Calculated properties

Q: What does HSE give for a vacancy of Al in α-Al2O3 (R-3c) (charge +2, spin 3/2, about C1 symmetry, nucleus: O with 3 Al at 1.85 to 1.95 Å, 3.06 Å from the atom with the most spin) (remark: a lower, rearranged state exists; the state is in doubt)?
A: The ¹⁷O A-tensor eigenvalue of smallest magnitude is 21.9 MHz, the ¹⁷O HFC principal value Aii (second largest in magnitude) is 22.0 MHz, the ¹⁷O HFC principal value Aii (greatest in magnitude) is -95.2 MHz and the core-polarization contribution to the ¹⁷O isotropic hyperfine coupling constant is 32.7 MHz.

Q: What does HSE give for N on O's site next to N on O's site in monoclinic HfO2 (P21/c) (charge -1, spin 1/2, on the O site with 4 Hf at a mean 2.20 Å and the O site with 4 Hf at a mean 2.20 Å, about Ci symmetry, nucleus: O with 4 Hf at 2.14 to 2.26 Å, 2.78 Å from the atom with the most spin, mean of 2 alike) (remark: this charge is never the stable one)?
A: The ¹⁷O A-tensor eigenvalue of smallest magnitude is -1.59 MHz, the ¹⁷O HFC principal value Aii (second largest in magnitude) is -1.65 MHz, the ¹⁷O HFC principal value Aii (greatest in magnitude) is -9.70 MHz and the core-polarization contribution to the ¹⁷O isotropic hyperfine coupling constant is 2.03 MHz.

Q: What does HSE give for a N-on-O substitution (N_O) in tetragonal germania (charge 0, spin 1/2, about C2v symmetry, nucleus: O with 3 Ge at 1.87 to 1.91 Å, 2.69 Å from the atom with the most spin, mean of 4 alike)?
A: The ¹⁷O A-tensor eigenvalue of smallest magnitude is 0.47 MHz, the ¹⁷O HFC principal value Aii (second largest in magnitude) is 0.81 MHz, the ¹⁷O HFC principal value Aii (greatest in magnitude) is -6.42 MHz and the core-polarization contribution to the ¹⁷O isotropic hyperfine coupling constant is 1.50 MHz.

Task: estimate the HSE result for a N-on-O substitution (N_O) in α-quartz silicon dioxide (charge +1, spin 1, about C1 symmetry, nucleus: O with 2 Si at 1.58 to 1.63 Å, 2.66 Å from the atom with the most spin) (remark: HSE06, which gave the structure, may spread the hole too far).
Answer: ¹⁷O A-tensor eigenvalue of smallest magnitude -0.85 MHz, ¹⁷O HFC principal value Aii (second largest in magnitude) -1.54 MHz, ¹⁷O HFC principal value Aii (greatest in magnitude) -8.50 MHz and core-polarization contribution to the ¹⁷O isotropic hyperfine coupling constant 2.05 MHz

Q: What does HSE give for a missing O atom (v_O) in sinoite (disilicon dinitride oxide) (charge -1, spin 1/2, about C1 symmetry, nucleus: O with 2 Si at 1.63 Å, 3.64 Å from the atom with the most spin)?
A: The ¹⁷O A-tensor eigenvalue of smallest magnitude is -5.89 MHz, the ¹⁷O HFC principal value Aii (second largest in magnitude) is -5.93 MHz, the ¹⁷O HFC principal value Aii (greatest in magnitude) is -16.7 MHz and the core-polarization contribution to the ¹⁷O isotropic hyperfine coupling constant is 2.69 MHz.

Task: estimate the HSE result for Al on Ga's site next to interstitial F in InGaZnO4 (P2/m) (Ga and Zn ordered in rows, charge 0, spin 1/2, about C1 symmetry, nucleus: O with 1 Ga at 1.87 Å and 2 Zn at 1.99 to 2.01 Å, 2.34 Å from the atom with the most spin).
Answer: ¹⁷O A-tensor eigenvalue of smallest magnitude -14.1 MHz, ¹⁷O HFC principal value Aii (second largest in magnitude) -14.2 MHz, ¹⁷O HFC principal value Aii (greatest in magnitude) -128 MHz and core-polarization contribution to the ¹⁷O isotropic hyperfine coupling constant 32.3 MHz

Q: What does HSE give for a P-on-O substitution (P_O) in monoclinic gallium(III) oxide (charge 0, spin 1/2, on the O site with 3 Ga at a mean 1.91 Å, about Cs symmetry, nucleus: O with 4 Ga at 1.85 to 2.18 Å, 2.89 Å from the atom with the most spin) (remark: this charge is never the stable one)?
A: The ¹⁷O A-tensor eigenvalue of smallest magnitude is -11.5 MHz, the ¹⁷O HFC principal value Aii (second largest in magnitude) is -11.9 MHz, the ¹⁷O HFC principal value Aii (greatest in magnitude) is -22.9 MHz and the core-polarization contribution to the ¹⁷O isotropic hyperfine coupling constant is 2.65 MHz.

Task: estimate the HSE result for Mg on Zr's site in monoclinic ZrO2 (P21/c) (charge -1, spin 1/2, about C1 symmetry, nucleus: O with 3 Zr at 2.05 to 2.20 Å, 2.71 Å from the atom with the most spin) (remark: this charge is never the stable one).
Answer: ¹⁷O A-tensor eigenvalue of smallest magnitude -2.11 MHz, ¹⁷O HFC principal value Aii (second largest in magnitude) -2.49 MHz, ¹⁷O HFC principal value Aii (greatest in magnitude) -27.3 MHz and core-polarization contribution to the ¹⁷O isotropic hyperfine coupling constant 6.92 MHz